Computed values

Calculations on Y2CuTiS5 (space group No. 36) with HSE06 hybrid DFT yield a maximum magnitude of the atomic-sphere moment μ(Ti) of 0.74 μ_B.